Simulation summary

[PBEsol ΔSCF on r²SCAN+rVV10 geometries] am-SiO2 with a surface OH concentration of 4.1 per nm², O atom (in a molecule with no bond to the surface; bonded to C; one of 6 alike) of intact adsorbed W(CO)6, surface coverage 0.69 nm⁻² (remark: its lab check passed, but had no case like this; one small patch, and a learned potential made the glass; the surface is metastable, as it has a lower form): core-level O 1s binding energy (from the vacuum level of the adsorbate-free surface, calibrated to one measured line) = 539.10 eV, core-level O 1s binding-energy shift (relative to the substrate's own line) = 0.93 eV